First-principles data

Within HSE06 hybrid DFT, V_O with added F near the a-Al2O3/a-SiO2 interface (2.6 Å into the amorphous Al2O3 from interface 1) (remark: one site in one model; includes a wider rearrangement of the stack; not checked against measurements) is found to have a fluorine binding energy (positive when bound, relative to the free atom) for a charge-conserving reaction at q = -1 of 7.20 eV and a F binding energy with E_F at the conduction band edge of a-Al2O3 (free-atom reference, positive = bound) of 6.65 eV.
an O vacancy near the Al2O3-on-Ge(001) interface after F addition to the defect (0.4 Å into the amorphous Al2O3 from interface 1, the upper (001) face of Ge against Al2O3) was studied in HISS (remark: one site in one model; includes a wider rearrangement of the stack; not checked against measurements), where its fluorine binding energy (positive when bound, relative to the free atom) for a charge-conserving reaction at q = 0 equals 4.02 eV, its energy gained on binding a free fluorine atom when the Fermi level lies at the valence band maximum of germanium equals 4.68 eV and its binding energy referenced to a single F atom in vacuum (Fermi level midway between the Ge VBM and CBM, positive for exothermic binding) equals 4.21 eV.
Within r2SCAN meta-GGA, Al substituting for In, with F added, near the a-HfO2/a-In2O3 interface (6.7 Å into the amorphous In2O3 from interface 1) (remark: one site in one model; includes a wider rearrangement of the stack; not checked against measurements) is found to have a fluorine binding energy (positive when bound, relative to the free atom) for a charge-conserving reaction at q = 0 of 2.79 eV, a binding energy of F relative to a free F atom (positive if bound), Fermi level at the VBM of amorphous In2O3 of 3.91 eV, a binding energy of F relative to a free F atom (positive if bound), Fermi level at midgap of amorphous In2O3 of 3.35 eV and a F binding energy with E_F at the conduction band edge of a-In2O3 (free-atom reference, positive = bound) of 3.29 eV.
C substituting for O, with F added, near the a-SiO2/a-InGaZnO4 interface (5.4 Å into the amorphous InGaZnO4 from interface 1) was studied in HISS (remark: one site in one model; includes a wider rearrangement of the stack; a lower state of another sort isn't counted; an unsure charge correction; not checked against measurements), where its binding energy of F relative to a free F atom (positive if bound), Fermi level at the VBM of amorphous InGaZnO4 equals 3.22 eV and its binding energy of F relative to a free F atom (positive if bound), Fermi level at midgap of amorphous InGaZnO4 equals 4.99 eV.
a missing O atom with added F near the Al2O3-on-As-terminated-In0.5Ga0.5As(001) interface (2.8 Å into the amorphous Al2O3 from interface 1, the upper As-terminated (001) face of In0.5Ga0.5As against Al2O3) was studied in HSE06 hybrid DFT (remark: one site in one model; not checked against measurements), where its energy gain upon attaching an isolated fluorine atom with the electron chemical potential at the VBM of In0.5Ga0.5As equals 6.14 eV, its E_bind(F) (isolated-atom reference, exothermic positive, E_F at midgap of In0.5Ga0.5As) equals 5.88 eV and its binding energy relative to an isolated F atom with the Fermi level at the conduction band minimum of In0.5Ga0.5As (positive = bound) equals 5.62 eV.
an N vacancy complexed with F near the interface of coherently strained Al0.25Ga0.75N on GaN(0001) (1.6 Å into the Al0.25Ga0.75N from interface 2, the N face, (000-1), of GaN against Al0.25Ga0.75N) was studied in HSE06 hybrid DFT (remark: one site in one model; not checked against measurements), where its fluorine binding energy (positive when bound, relative to the free atom) for a charge-conserving reaction at q = +2 equals 6.60 eV, its fluorine binding energy (positive when bound, relative to the free atom) for a charge-conserving reaction at q = +1 equals 4.23 eV, its fluorine binding energy (positive when bound, relative to the free atom) for a charge-conserving reaction at q = 0 equals 5.02 eV, its energy gain upon attaching an isolated fluorine atom with the electron chemical potential at the VBM of GaN equals 6.10 eV, its E_bind(F) (isolated-atom reference, exothermic positive, E_F at midgap of GaN) equals 5.38 eV and its binding energy relative to an isolated F atom with the Fermi level at the conduction band minimum of GaN (positive = bound) equals 5.02 eV.
Within HSE06 hybrid DFT, an O vacancy with added F near the interface of amorphous Al2O3 on β-Ga2O3(-201) (1.4 Å into the amorphous Al2O3 from interface 1) (remark: one site in one model; a lower structure may be missing; not checked against measurements) is found to have a binding energy (positive if bound) relative to a free F atom (Fermi level at the VBM of β-Ga2O3) of 3.31 eV and a binding energy (positive if bound) relative to a free F atom (Fermi level at mid-gap of β-Ga2O3) of 5.40 eV.
a missing As atom with added F near the Al2O3-on-Ga-terminated-GaAs(001) interface (1.7 Å into the GaAs from interface 1, the upper cation-terminated (001) face of GaAs against Al2O3) was studied in HISS (remark: one site in one model; includes a wider rearrangement of the stack; its depth differs with its charge; not checked against measurements), where its fluorine binding energy (positive when bound, relative to the free atom) for a charge-conserving reaction at q = -1 equals 4.69 eV.
Within r2SCAN meta-GGA, V_O with added F near the a-ZrO2/a-Al2O3 interface (0.1 Å into the amorphous Al2O3 from interface 1) (remark: one site in one model; a nearby site is lower; a lower state of another sort isn't counted; not checked against measurements) is found to have a fluorine binding energy (positive when bound, relative to the free atom) for a charge-conserving reaction at q = 0 of 6.80 eV.
Within HISS, an N dangling bond (backed by three Ga) with added F near the interface of Si3N4 on the polar faces of GaN (1.1 Å into the GaN from interface 2, the N face, (000-1), of GaN against Si3N4) (remark: one site in one model; the site was built around H, so may be tight; a lower structure may be missing; not checked against measurements) is found to have a fluorine binding energy (positive when bound, relative to the free atom) for a charge-conserving reaction at q = 0 of 2.43 eV and an energy gain upon attaching an isolated fluorine atom with the electron chemical potential at the VBM of GaN of 2.43 eV.
an N vacancy with added F near the interface of Si3N4 on the polar faces of Al0.25Ga0.75N (1.2 Å into the amorphous Si3N4 from interface 1, the metal face, (0001), of Al0.25Ga0.75N against Si3N4) was studied in r2SCAN meta-GGA (remark: one site in one model; not checked against measurements), where its fluorine binding energy (positive when bound, relative to the free atom) for a charge-conserving reaction at q = +2 equals 6.71 eV, its fluorine binding energy (positive when bound, relative to the free atom) for a charge-conserving reaction at q = +1 equals 4.70 eV, its fluorine binding energy (positive when bound, relative to the free atom) for a charge-conserving reaction at q = 0 equals 5.39 eV, its energy gain upon attaching an isolated fluorine atom with the electron chemical potential at the VBM of Al0.25Ga0.75N equals 6.02 eV, its E_bind(F) (isolated-atom reference, exothermic positive, E_F at midgap of Al0.25Ga0.75N) equals 5.41 eV and its binding energy relative to an isolated F atom with the Fermi level at the conduction band minimum of Al0.25Ga0.75N (positive = bound) equals 5.05 eV.
Within HISS, V_O with added F near the a-HfO2/a-InGaZn4O7 interface (0.2 Å into the amorphous HfO2 from interface 1) (remark: one site in one model; includes a wider rearrangement of the stack; the defect moves or rebonds away from this site; its depth differs with its charge; not checked against measurements) is found to have a fluorine binding energy (positive when bound, relative to the free atom) for a charge-conserving reaction at q = +1 of 7.13 eV.
Within HISS, Al substituting for Ga, with F added, near the a-HfO2/a-InGaZnO4 interface (6.4 Å into the amorphous InGaZnO4 from interface 1) (remark: one site in one model; not checked against measurements) is found to have a binding energy of F relative to a free F atom (positive if bound), Fermi level at the VBM of amorphous InGaZnO4 of 0.53 eV, a binding energy of F relative to a free F atom (positive if bound), Fermi level at midgap of amorphous InGaZnO4 of 2.30 eV and a F binding energy with E_F at the conduction band edge of a-InGaZnO4 (free-atom reference, positive = bound) of 4.08 eV.
Within HSE06 hybrid DFT, an O vacancy with added F near the interface of SiO2 on the polar faces of GaN (1.2 Å into the amorphous SiO2 from interface 1, the Ga face, (0001), of GaN against SiO2) (remark: one site in one model; includes a wider rearrangement of the stack; not checked against measurements) is found to have a binding energy relative to an isolated F atom with the Fermi level at the conduction band minimum of GaN (positive = bound) of 5.74 eV.
Within HSE06 hybrid DFT, an O vacancy with added F near the interface of SiO2 on the (001) surface of Si (model 2) (0.8 Å into the Si from interface 1) (remark: one site in one model; not checked against measurements) is found to have an energy gained on binding a free fluorine atom when the Fermi level lies at the valence band maximum of silicon of 4.51 eV, a binding energy referenced to a single F atom in vacuum (Fermi level midway between the Si VBM and CBM, positive for exothermic binding) of 3.95 eV and an E_b vs. free F atom (E_F = E_C of Si, positive if bound) of 4.15 eV.
Within r2SCAN meta-GGA, a regular Si–Si bond with an extra F near the interface of SiO2 on Si0.25Ge0.75(001) at its own relaxed lattice constant (0.7 Å into the Si0.25Ge0.75 from interface 2) (remark: one site in one model; not checked against measurements) is found to have a fluorine binding energy (positive when bound, relative to the free atom) for a charge-conserving reaction at q = 0 of 3.85 eV.